Simulation summary

1. CuAu-I ordered InGaAs₂, Hᵢ-V_Ga complex, In and Ga in alternate (001) planes (the real alloy is mostly random), charge -2, atom: As with 1 H at 1.51 Å, 1 Ga at 2.46 Å and 2 In at 2.62 Å, 1.5 Å from the defect: r2SCAN ΔSCF (remark: such values missed their lab check; one k-point can split like atoms by about 0.3 eV) EB(As 3d) − EB(As 3d, perfect crystal) -0.03 eV, As 3d initial-state CLS vs. defect-free bulk -0.26 eV, core-hole screening component of the arsenic 3d XPS chemical shift vs. the defect-free crystal 0.23 eV
2. otherwise clean Ge(001)-2×1, reaction BH* → B* + H* (decomposition of an adsorbed fragment; the group's H moves to a surface Ge atom that is bonded to its site) bridging neighbouring atoms of two dimers in one row (Ge and Ge), 2.56 nm² cell: RPBE//r2SCAN+rVV10 (remark: not checked against measurements; other bonds change too; the surface rearranged as it relaxed) ΔrE 0.91 eV
3. gaseous [CdMe2]2: PBE0-D3(BJ) permanent dipole moment 0.00 D, E(HOMO) -6.97 eV, calculated ΔE_HOMO-LUMO 6.26 eV, zero point energy 369.6 kJ/mol, S°_298 512 J/(mol K), harmonic wavenumber of the strongest infrared band 696 cm^-1
4. Si, N_Si-Al_Si complex, charge -1, spin 1/2, about Cs symmetry, nucleus: Si with 4 Si at 2.35 to 2.36 Å, 5.84 Å from the atom with the most spin, mean of 2 alike: PBEsol on HSE06 geometries (remark: the isotropic part lacks core polarization) isotropic HFCC of ²⁹Si -20.4 MHz, anisotropic HF interaction constant b for ²⁹Si (defined by A∥ = a + 2b) -1.77 MHz
5. initially bare wurtzite ZnO(10-10), after adsorbing 6.0 HCl per nm², 1.34 nm² cell: r2SCAN+rVV10 (remark: from a provisional projection) mean Cl-Zn ICOHP for added chlorine bonded to 2 Zn -1.43 eV, mean ICOBI per Cl–Zn bond, added Cl with 2 Zn neighbours 0.22
6. Cp adsorbed on Si-terminated TaSi2(10-12): optB88-vdW//rev-vdW-DF2 (remark: the same calculation in rev-vdW-DF2 missed its lab check) ΔE_form (ref. CH₄(g) and H₂(g)) 5.19 eV
7. I loss from SiH₃I* to give SiH₃* and I* on Si-terminated C49-TiSi₂(021) (a axis shortest, b axis longest): harmonic transition-state theory on RPBE//rev-vdW-DF2 (remark: it probably has a faster way to split; the saddle is mainly another motion than the bond's breaking; further bonds break past the saddle; the reactant is unbound in this method, so this means little) log10(kf/s⁻¹) at 200 °C 12.0, log10(kf/s⁻¹) at 300 °C 12.0, log10(kf/s⁻¹) at 400 °C 12.1
8. TiN(111) + 1 ML O (next-layer N sites) + 1/3 ML H (on O), aniline adsorbed, 0.93 nm² cell: transition-state theory on rev-vdW-DF2//r2SCAN+rVV10 (remark: not checked against measurements) Arrhenius Ea for molecular desorption at 250 °C 0.76 eV, log10(k_des/s⁻¹) for molecular desorption at 150 °C 8.2, log10(k_des/s⁻¹) for molecular desorption at 250 °C 9.9, log10(k_des/s⁻¹) for molecular desorption at 350 °C 11.1, log10(k_des/s⁻¹) for molecular desorption at 450 °C 11.9
9. gaseous Hf(SiH3)Cl3, name: trichloro(silyl)hafnium: ωB97M-V//ωB97X-D3(BJ) E(cation, optimized) − E(cation, neutral geometry) -0.71 eV, negative-ion energy change on relaxing from the neutral's geometry -0.39 eV
10. α-cristobalite SiO₂(101) surface with 4.9 single silanol groups per nm², N atom (in C12H34N4Zr; bonded to 2 C and Zr; one of 2 alike) of reacted Zr(NEtMe)4 (turned into C12H34N4Zr (with H2 from the slab, on O)), coverage 0.61 per nm²: r2SCAN ΔSCF on r2SCAN+rVV10 geometries (remark: its lab check passed, but had no case like this; other products may be lower) N 1s XPS binding energy referred to the vacuum level of the surface before adsorption and calibrated to a single measured peak 403.65 eV
11. GaAs (gallium arsenide), B_As defect: r2SCAN with HSE06 band edges + a hydrogenic model with r2SCAN's band mass (remark: spin-orbit coupling matters here, and is left out) E(0/−) - E_VBM 0.03 eV, E_CBM - E(0/−) 1.33 eV, E(−/2−) - E_VBM 0.12 eV, E_CBM - E(−/2−) 1.24 eV; vs lab value: GaAs (F-43m): defect level above the valence band = 78 meV, or 0.078 eV (for B, acceptor, B on As site, 0/- transition), defect level above the valence band = 78 meV, or 0.078 eV (for B, double acceptor, first level, B on As site)
12. amorphous In-Zn-O with In:Zn = 2:1, O atom (bonded to 4 In; 3.72 Å from the defect) at interstitial H (charge -1; as H on metal; nearest metals In at 1.8 Å, In at 1.9 Å, Zn at 2.9 Å, In at 3.0 Å and Zn at 3.4 Å): HSE06 on r2SCAN geometries (remark: such values missed their lab check; a learned potential made the glass; usually not the lowest form at this charge) ¹⁷O quadrupolar coupling constant C_Q -2.71 MHz
13. free-standing ZrO₂ slab (parent phase: polar orthorhombic Pca21, orientation: (101), cation layers: 8), polar axis c, in-plane lattice relaxed, with areas as cut, with 1 × (OH⁻ added on the positive face and H⁺ added on the negative face) per 37 Å² cell: r2SCAN+rVV10 (remark: not checked against measurements) polar displacement at the film centre normalised to bulk, projected on the bulk polarisation direction 115 %, magnitude of the lateral cation–anion polar displacement at the film's mid-thickness 0.233 Å, polar displacement of cations relative to anions at the film center, toward the positive surface 0.238 Å
14. tetragonal P42/nmc ZrO₂ with La substituting 6.25% of the cation sites and H substituting 3.12% of the anion sites, stress-free, one quasi-random Zr30La2O62H2 cell: r2SCAN+rVV10 volume per cation 34.23 Å³
15. low-density amorphous InGaZnO₄ (mass density 5.53 g/cm³) containing an H_i defect, mean over samples, Fermi level at the conduction band minimum, against ½H2: r2SCAN (remark: a learned potential made the glass; not checked against measurements) defect formation energy at the lowest-energy site, q = +1 -1.18 eV, formation energy E_f at the most favorable site for charge -1, with the -1 state restricted to the hydride 0.60 eV
16. polar Pca2₁ phase of Hf₀.₅Zr₀.₅O₂ with 6.25 cat.% Cd and compensating vacancies on 3.12% of O sites, stress-free, one quasi-random Hf15Zr15Cd2O62 cell, single domain, axis 1 the long one and 3 along the polarization as counted from fluorite: r2SCAN+rVV10 (remark: not checked against measurements) piezoelectric stress coefficient e33 -1.17 C/m², piezoelectric stress coefficient e31 -1.05 C/m², piezoelectric stress coefficient e32 -1.51 C/m², piezoelectric stress coefficient e15 -0.10 C/m², piezoelectric stress coefficient e24 0.58 C/m²
17. baddeleyite-type HfO₂, Ruᵢ defect, net spin 0 μB at charge 0 and 1 μB at charge -1, in a metastable form at charge 0: HSE06 (remark: a lower electronic state was found; one charge is never the lowest (negative U); such barriers missed their lab check, and real ones can be far lower) Eb,n (classical, CC diagram, q = 0 before capture) 0.02 eV, Marcus activation energy for electron capture by the defect in charge state 0 0.01 eV
18. gas-phase reaction SiMe3(GeH3) → SiMe3 + GeH3: a collision-limit estimate on ωB97M-V//PBE0-D3(BJ) (remark: not checked against measurements) log10 of an upper bound on the high-pressure rate constant in s⁻¹ at 200 °C -16.5, log10 of an upper bound on the high-pressure rate constant in s⁻¹ at 300 °C -10.5, log10 of an upper bound on the high-pressure rate constant in s⁻¹ at 400 °C -6.2
19. gaseous c-C2H4O⁻, doublet, rearranged, anion of: ethylene oxide: ωB97X-D3(BJ) (remark: the ion is at best metastable) zero-point energy 1.414 eV, harmonic wavenumber of the lowest-frequency vibration 319 cm^-1, ω_max (harmonic) 3170 cm^-1
20. amorphous Si₃N₄ surface with 4.3 NH₂ nm⁻² and 4.3 NH nm⁻², reaction Mo(CO)6 → Mo(CO)5* + CO at a full inhibitor layer of acetylacetone (enol) (bound by Hacac + NH2* → C5H7O2* + NH3; 3.4 per nm²), 1.16 nm² cell: optB88-vdW//r2SCAN+rVV10 (remark: not checked against measurements; from a constrained structure, not a true saddle; its edge-sharing tetrahedra may be unusually reactive; one patch of a glass that a learned potential made; the slab has a lower form) ETS − E(separated reactants) 5.52 eV, activation barrier relative to the adsorbed state 6.14 eV, change in transition-state energy due to the inhibitor (inhibited − uninhibited, most favorable site on each) 5.09 eV
21. surface reaction Ru(CH₂CHCHCH₂)_ads → Ru(CH₂CHCHCH)_ads + H_ads on single-crystal Ru(10-11): harmonic transition-state theory on r2SCAN+rVV10//rev-vdW-DF2 (remark: the same calculation in rev-vdW-DF2 missed its lab check on barriers) log10(kf/s⁻¹) at 200 °C 11.5, log10(kf/s⁻¹) at 300 °C 11.7, log10(kf/s⁻¹) at 400 °C 11.9, log10 of the site-normalized backward rate constant in s⁻¹ at unit coverages, 300 °C 6.7
22. isolated slab with 6 metal-atom layers built from bulk P42/nmc Hf₀.₅Zr₀.₅O₂ in the (001) orientation, indexed on a 3.6 × 3.6 × 5.2 Å cell, Hf and Zr in alternate planes, with 2 HF taken up on each face per 26 Å² cell: one-shot HSE06 on r2SCAN+rVV10 orbitals and geometries (remark: not checked against measurements; it may have no barrier to the lower form; only metastable) surface formation energy (mean of both faces, relative to the crystal and free HF at 0 K) -0.47 J/m^2, excess energy over the bulk monoclinic (P21/c) polymorph and free HF molecules at 0 K 0.9 meV per cation, ΔE per adsorbed HF with respect to the clean film (negative when adsorption is favored) -1.412 eV
23. gas-phase cleavage of MoF(NH₂)⁺ into MoF and NH₂ with charge retention on NH₂: ωB97M-V//ωB97X-D3(BJ) (remark: not checked against measurements) E_diss at 0 K 6.89 eV
24. ZnO (P63mc) with Ta on 2.78% of the Zn sites (1.2×10²¹ cm⁻³), periodic array of neutral dopants, at the undoped r2SCAN lattice, site symmetry 3m, no spin-orbit coupling: HSE06 on r2SCAN geometries (remark: not checked against measurements; its carriers are neither clearly free nor bound; the conduction band edge is ill-defined) doping-induced energy shift of the bottom level of the split CB edge manifold -1.050 eV, spectral weight of the lowest sublevel of the split CBM 43 %, energy shift on doping of the second-lowest component of the split conduction band minimum 0.670 eV, spectral weight (split conduction band edge, 2nd-lowest level) 50 %